When a single adatom of Mo on Cu(100) with one quarter of its top-layer sites taken by Au is calculated with transition-state theory on RPBE with r2SCAN+rVV10's prefactor (remark: not checked against measurements; the adatom is metastable, as it's lower once it enters or rearranges the surface; the added element's arrangement is assumed; the prefactor is assumed, and may be tenfold off), the k_ex per path, adatom ↔ surface atom (T = 25 °C) is 460000 s⁻¹, the k_ex per path, adatom ↔ surface atom (T = 100 °C) is 1.2e+07 s⁻¹, the k_ex per path, adatom ↔ surface atom (T = 250 °C) is 4.9e+08 s⁻¹ and the k_ex per path, adatom ↔ surface atom (T = 400 °C) is 3.8e+09 s⁻¹.